Computed values

| compound | symmetry | system | method | remark | result |
|---|---|---|---|---|---|
| GaAl2P3 | Imm2 | +2% biaxial strain in the (001) plane | PET-MAD-S 1.6 (machine-learned potential) | - | volume 20.9 Å³ per atom |
| Zr3O2S | P6_3/mmc | in the unit cell of Zr3C2S | PBEsol | - | density of states within about 0.4 eV of the Fermi level 0.552 states/eV per atom |
| Sc5AlN6 (scandium aluminum nitride) | P2/m | - | MACE-MPA-0 (machine-learned potential) | - | energy of formation -1.79 eV per atom |
| ZnTiN2 (zinc titanium nitride) | P3m1 | - | r2SCAN+D3(BJ)-ATM | - | volume 10.5 Å³ per atom |
| antiperovskite SnSr3O | - | [001] axis strained uniaxially by +0.8% | r2SCAN | - | computed band gap 0.00 eV |
| CdSnGeZnO4 | Pm | - | r2SCAN | - | hole mass (harmonic mean over directions) 0.680 m_e; highest zone-centre vibration of the computed cell 617.0 cm⁻¹ |
| Cl (chlorine) | P2_1/c | pressure: 4.5 GPa | QSGW | - | computed band gap 5.25 eV |
| RbReCl6 | R-3 | on the lattice of CsReCl6 | PET-OMat-S (machine-learned potential) | - | lowest optical phonon at the zone centre (negative if imaginary) 18.02 cm⁻¹ |
| W2S3Te | Pm | - | HSE06+D3(BJ) | - | energy of formation -0.76 eV per atom |
| AuGaSe2 | P1 | - | rVV10 | - | energy of formation -0.24 eV per atom |
| Nb2Cu4TlKS8 | Pm | - | r2SCAN | doubtful: the cell and its end members may not have kept one structure | energy of mixing from KCu2NbS4 and TlCu2NbS4 in the Ama2 structure -0.164 meV/atom |
| FrCsAgInCl6 | F-43m | - | HLE16 | - | mean electronic relative permittivity 2.729; long-wavelength refractive index (mean over directions) 1.652; birefringence (extraordinary less ordinary index) 0.000 |
| Ca2AgZn | P4/mmm | - | MS0 | doubtful | mean Fermi velocity 5.516 10⁵ m/s |
| Zr6PtSi2 (zirconium platinum silicide) | P-62m | - | mBEEF | - | energy of formation -0.75 eV per atom |
| TiIr3 intermetallic | P6_3/mmc | - | MACE-MPA-0 (machine-learned potential) | without LO-TO splitting | top optical phonon 199 cm⁻¹ |
| HfTiCu intermetallic | I4mm | [100] axis strained uniaxially by +3% | HSE06 | - | volume 17.3 Å³ per atom |
| Pb2SnSSe2 | P-3m1 | - | PBEsol | - | shear modulus (Hill average) 31.58 GPa; Young's modulus (Hill average) 79.77 GPa; elastic constant C11 96.12 GPa; elastic constant C12 28.38 GPa; elastic constant C13 43.74 GPa; elastic constant C33 81.15 GPa |
| SrZrPd2 intermetallic | P4/mmm | -1.5% (001) biaxial strain, out-of-plane dimension fixed | rev-vdW-DF2 | without LO-TO splitting | top optical phonon 182 cm⁻¹ |
| Ga8Sb5As3 | I-4m2 | - | HSE06 | - | computed band gap 0.44 eV |
| Ga7P3N2Sb2 | R3m | - | PBEsol | - | density of states within about 0.4 eV of the Fermi level 0.130 states/eV per atom |
| HfCdGa2 intermetallic | P4/mmm | - | PET-OMat-S (machine-learned potential) | without LO-TO splitting | top optical phonon 184 cm⁻¹ |
| WMnSrBaO6 | F-43m | - | PBEsol | - | volume 13.0 Å³ per atom |
| BaNiO3 | P63mc | +1% biaxial strain in the (0001) plane | PET-OMat-S (machine-learned potential) | - | energy relative to the unstrained cell 1.703 meV/atom; mean in-plane stress, positive in tension 1.930 GPa |
| BeCd2O3 | Imm2 | -1.6% biaxial strain in the (001) plane | MACE-MPA-0+D3(BJ) (machine-learned potential) | - | volume 12.3 Å³ per atom |